First-principles data

crystal & space group & case & functional & remark & result \\
\hline
amorphous In-Ga-Zn oxide (In:Ga:Zn = 1:4:1) & - & Ga atom (bonded to 4 O at 1.82 to 1.88 Å) (the higher in coupling of 2 such), defect-free, quenched sample 5 & r2SCAN with semicore states & such values missed their lab check; a learned potential made the glass & quadrupole coupling C_Q of ⁷¹Ga 12.0 MHz \\
antiferrodistortive TiSrO₃ & - & Rh(Ti) defect, charge +1, spin 1, about C1 symmetry, nucleus: O with 1 Rh at 1.86 Å, 1 Ti at 2.14 Å and 2 Sr at 2.68 to 2.75 Å, 1.86 Å from the atom with the most spin & DFT-HSE06 & some of the distortion may be the host's own & principal ¹⁷O hyperfine value (smallest in size) 14.1 MHz; principal ¹⁷O hyperfine value (middle in size) -24.2 MHz; principal ¹⁷O hyperfine value (largest in size) -24.8 MHz; core-polarization part of the isotropic ¹⁷O hyperfine coupling 21.2 MHz \\
elementary step Ru(acac)* → Ru(CH₃C(O)CHC(CH₂)O)* + H* on the Ru(10-11) surface & - & acac: acetylacetonate & r2SCAN+rVV10//rev-vdW-DF2 & the same calculation in rev-vdW-DF2 missed its lab check; close to its periodic image, so may depend on the cell's size & activation barrier from the adsorbed reactant 0.14 eV \\
a-InZnO (In:Zn = 1:2) & - & O atom (neighbours Zn at 2.00 Å (which has 4 O), Zn at 2.01 Å (4 O), Zn at 2.06 Å (4 O), In at 2.06 Å (4 O); 2.26 Å from the defect) at an O vacancy (charge +2; the missing O was bonded to 2 In and 2 Zn; nearest metals Zn at 2.2 Å, In at 2.5 Å, In at 2.6 Å, Zn at 2.7 Å and Zn at 3.1 Å), spectral broadening 1 eV, measured ZnO peak used as the energy calibration standard & r2SCAN with half a core hole & such values missed their lab check; a learned potential made the glass & onset of the O K-edge absorption (where the cross-section reaches 0.25 Mb) 531.44 eV; centroid of the O K-edge absorption (over 528 to 548 eV) 538.62 eV; peak energy of the O K-edge absorption (1st of 2 peaks) 534.9 eV; peak energy of the O K-edge absorption (2nd of 2 peaks) 542.3 eV \\
amorphous In-Ga-Zn oxide (In:Ga:Zn = 3:1:2) & - & metal atom (of those within 4 Å) whose 1s level changes most at interstitial H (charge +1) & DFT-r2SCAN & such values missed their lab check, which had only other elements; a learned potential made the glass; some sites aren't minima in HSE06; some sites include a lasting rearrangement of the glass & size of the quadrupole coupling C_Q of ¹¹⁵In (mean over 11 sites where that is In) 234 MHz; size of the quadrupole coupling C_Q of ¹¹⁵In (lowest of 11 sites where that is In) 120 MHz; size of the quadrupole coupling C_Q of ¹¹⁵In (highest of 11 sites where that is In) 326 MHz; scatter (1σ) of the size of the quadrupole coupling C_Q of ¹¹⁵In (over 11 sites where that is In) 72 MHz; size of the quadrupole coupling C_Q of ¹¹⁵In (mean over the 5 sites where it's bonded to 5 O) 251 MHz \\
rutile SnO₂ & #136 & Cd(Sn) defect, charge +1, spin 3/2, about C1 symmetry, nucleus: Sn with 6 O at 1.99 to 2.11 Å, 2.11 Å from the atom with the most spin & r2SCAN on HSE06 geometries & the isotropic part lacks core polarization & isotropic ¹¹⁹Sn hyperfine coupling a 62.7 MHz; axial ¹¹⁹Sn hyperfine coupling b (A∥ = a + 2b) 1.55 MHz \\
the reaction IrCp(CO)2* → Ir(cyclo[CCHCHCHCH])(CO)2* + H* on Ir(211) precovered with 5.5 H per nm² & - & 1.82 nm² cell & harmonic transition-state theory on rev-vdW-DF2 & this method missed its lab check on clean surfaces' barriers; an adsorbate's ring lies on the surface, and has nearly left its metal; may be too fast, as any rise to the separated fragments isn't counted & log10 of the forward rate constant in s⁻¹ (200 °C) 7.3; log10 of the forward rate constant in s⁻¹ (300 °C) 8.5; log10 of the forward rate constant in s⁻¹ (400 °C) 9.4 \\
a-InGaZnO (In:Ga:Zn = 4:1:1) & - & O atom (bonded to 4 In at 2.11 to 2.31 Å), quenched, defect-free, sample ID 6 & LAK on r2SCAN geometries & such values missed their lab check; a learned potential made the glass & quadrupole coupling C_Q of ¹⁷O 2.03 MHz \\
antipolar o-Hf₀.₅Zr₀.₅O₂ (Pbca) with 6.25% of cation sites occupied by Mg and 12.5% by Nb & - & cell and ions relaxed to zero stress, single Hf₁₃Zr₁₃Nb₄Mg₂O₆₄ SQS cell & DFT (LDA) & not checked against measurements & shortest edge of the pseudocubic cell 4.941 Å; middle edge of the pseudocubic cell 4.997 Å; longest edge of the pseudocubic cell 5.170 Å \\
Si–N bond cleavage in the silicon nitride cluster model Si(NH₂)₂(OH)-N(SiH₃)₂ by two HF molecules in aqueous solution & - & extra explicit H2O: 3, etchant: 1 mol/L, preassociated, mechanism: associative & ωB97M-V/C-PCM//B3LYP-D4 & this method missed its lab check & Gibbs energy of the product complex relative to the separated reactants (25 °C) -124.3 kJ/mol \\
Ge dangling bond (back-bonds to two Ge and one Si) near the interface of SiO₂ on strain-relaxed Si₀.₂₅Ge₀.₇₅(001) & - & 0.5 Å into the Si0.25Ge0.75 from interface 2, total charge 0, reaction: Ge• + NH3 → Ge-NH2 + H & HISS & one path at one site in one model; the bonds that change differ from those named; the released atom ends up bonded, not free; an end point may not be fully relaxed; not checked against measurements & energy of the transition state relative to the neutral dangling bond alone and NH3 in the gas 1.22 eV; energy of the final state relative to the neutral dangling bond alone and NH3 in the gas 0.58 eV \\
4H-SiC(0001) slab with one OH adsorbed on every first-layer Si atom & - & gain peak (mostly the antisymmetric deformation of CH3 bonded to N) in the infrared difference spectrum (after less before, reacting groups only, field normal to the surface, 20 cm-1 line width) of the step O-H* + Hf(NMe2)4 → O-Hf(NMe2)3* + HNMe2, cell covering 1.0 square nanometres & r2SCAN+rVV10 & not checked against measurements; an idealized termination; the product may have lower forms & infrared intensity gained (per cell, as that of one line of the same height) 7.3 km/mol \\
cubic AlSc & #221 & Si diffusing by the vacancy mechanism, starting from an Si_Sc–V_Sc pair, whose minimum-energy arrangement puts Si on the Al sublattice & RPBE on r2SCAN geometries & not checked against measurements; the whole cell distorts, so it may depend on the cell's size; activation energies built on it missed their lab check & migration barrier (in all three dimensions) 1.15 eV; top of the highest hop in which the guest moves (above the lowest guest-vacancy pair) 1.15 eV \\
otherwise clean InN(10-10) surface & - & reaction H* + H* → H2(g) (recombinative desorption) at two top atoms that face each other across a trough (In-H and N-H), cell cross-section 1.61 nm² parallel to the surface & transition-state theory on r2SCAN+rVV10 & this method missed its lab check on barriers & log10 of the rate constant of crossing the barrier in s⁻¹ (400 °C) 2.0; log10 of the rate constant of crossing the barrier in s⁻¹ (550 °C) 4.0; log10 of the rate constant of crossing the barrier in s⁻¹ (700 °C) 5.4 \\
a-InZnO (In:Zn = 1:5) & - & O atom (bonded to 4 Zn; 2.54 Å from the defect) at an O vacancy (charge +2; the missing O was bonded to 2 In and 2 Zn; nearest metals Zn at 2.0 Å, In at 2.4 Å, Zn at 2.6 Å, In at 2.9 Å and Zn at 3.3 Å) & DFT-r2SCAN & such values missed their lab check; a learned potential made the glass & quadrupole coupling C_Q of ¹⁷O 2.17 MHz; field-gradient asymmetry η 0.42 \\
As vacancy complexed with 2 H near the Al₂O₃/As-terminated GaAs(001) heterointerface & - & d = 0.7 Å into GaAs, interface 1: upper As-term. GaAs(001)/Al₂O₃ & DFT-r2SCAN & one site in one model; the defect moves or rebonds away from this site; includes a wider rearrangement of the stack; not checked against measurements & binding energy (positive if bound) relative to 2 free H atoms (charge +1 before and after) 6.15 eV; binding energy (positive if bound) relative to 2 free H atoms (charge 0 before and after) 5.28 eV; binding energy (positive if bound) relative to 2 free H atoms (Fermi level at the VBM of GaAs) 5.93 eV \\